Computed values

BaAuZn (P-6m2) was studied in r²SCAN, where its magnitude of C_Q(Zn) equals 22.2 MHz and its frequency of the uppermost Zn NQR line equals 6.66 MHz.